DFT results

Formula  System  Functional  Remark  log10 of the uptake selectivity for Mo(110) over Si3N4 (ratio of rates) at 150 °C
bare Mo(110) vs. amorphous Si3N4, NH2 and NH densities 4.3 and 4.3 nm⁻²  initial uptake of dicarbonyl(methylcyclopentadienyl)(nitrosyl)molybdenum after the inhibitor acetic acid (100 Pa; a full layer wherever it stays), under 10 Pa of precursor  transition-state theory on optB88-vdW//r²SCAN+rVV10 (no better than guessing on published processes)  r2SCAN+rVV10 missed its lab check on sticking probabilities; first steps on ideal surfaces, not a film's selectivity; one patch of a glass that a learned potential made; the slab has a lower form; this approach missed its lab check on selectivity; uptake on Si3N4 may be too high  16.8